Calculated properties

1. Al12 V1 (space group #204), (001) facet, film 11.3 angstroms in thickness: HSE06 hybrid DFT (remark: doubtful: the cells may be in different spin or electronic states, so their differences needn't come from the stated change) mean density of states in a window of roughly ±0.2 eV centred on E<sub>F</sub> 0.363 states/eV per atom
2. Al1 W2 (space group #164), (11-20) facet, film 8.9 angstroms in thickness: r2SCAN meta-GGA mean density of states in a window of roughly ±0.2 eV centred on E<sub>F</sub> 0.675 states/eV per atom
3. Ge1 Ir1 Mg1 Ru1 (space group #216): MS1 mean density of states in a window of roughly ±0.2 eV centred on E<sub>F</sub> 0.342 states/eV per atom, average electron speed at the Fermi level 7.284 10⁵ m/s
4. Nb2 Ni1 (space group #140), (100) facet, film 6.2 angstroms in thickness: r2SCAN meta-GGA mean density of states in a window of roughly ±0.2 eV centred on E<sub>F</sub> 1.344 states/eV per atom
5. Hf2TiIrO8, (010) film, about 10 Å thick ({110} on the underlying tetragonal axes): DFT (PBEsol) mean density of states in a window of roughly ±0.2 eV centred on E<sub>F</sub> 0.296 states/eV per atom, spin polarisation of the electronic states near the Fermi level -68.64 %, maximum local spin moment 0.617 μB
6. Ge2 Nb1 Si2 Ti1 (space group #5), (100) facet, film 4.3 angstroms in thickness: DFT (PBEsol) mean density of states in a window of roughly ±0.2 eV centred on E<sub>F</sub> 0.516 states/eV per atom
7. Au1 Ir2 Mg3 Y3, film, in (10-10) orientation,, approximately 13 Å thick, indexed in the ordered unit cell, with La on the outermost Y sites: BLYP mean density of states in a window of roughly ±0.2 eV centred on E<sub>F</sub> 0.611 states/eV per atom
8. Ag1 Cu8 (space group #148), (10-11) facet, film 11.3 angstroms in thickness: DFT (PBEsol) mean density of states in a window of roughly ±0.2 eV centred on E<sub>F</sub> 0.308 states/eV per atom
9. Fe3 Ni2 Pt1 (space group #51), (100) facet, film 7.3 angstroms in thickness: r2SCAN meta-GGA mean density of states in a window of roughly ±0.2 eV centred on E<sub>F</sub> 0.802 states/eV per atom, spin polarisation of the electronic states near the Fermi level -63.32 %, maximum local spin moment 3.280 μB
10. PdIn4 (space group P4/nbm): r2SCAN meta-GGA (remark: doubtful) mean density of states in a window of roughly ±0.2 eV centred on E<sub>F</sub> 0.385 states/eV per atom
11. Pt2Se3Te (space group P21/m), sheet, 3 layers: rVV10 mean density of states in a window of roughly ±0.2 eV centred on E<sub>F</sub> 0.298 states/eV per atom
12. La2 Pt6 Zn1, film, in (0001) orientation,, approximately 12 Å thick, indexed in the ordered unit cell, with Pd on the outermost Pt sites: vdW-DF-cx mean density of states in a window of roughly ±0.2 eV centred on E<sub>F</sub> 0.208 states/eV per atom
13. Ga4 La1 Ti2 (space group #139): r²SCAN+SOC mean density of states in a window of roughly ±0.2 eV centred on E<sub>F</sub> 0.767 states/eV per atom
14. Ag2 Au4 Ca1 (space group #139), (101) facet, film 8.5 angstroms in thickness: DFT (PBEsol) mean density of states in a window of roughly ±0.2 eV centred on E<sub>F</sub> 0.320 states/eV per atom
15. RhCuSe4 (space group P2/m), (100) surface, 19.2 Å film: HSE06 hybrid DFT mean density of states in a window of roughly ±0.2 eV centred on E<sub>F</sub> 0.339 states/eV per atom
16. Ag2 Au1 In1 (space group #164), (11-20) facet, film 9.1 angstroms in thickness: HSE06 hybrid DFT mean density of states in a window of roughly ±0.2 eV centred on E<sub>F</sub> 0.287 states/eV per atom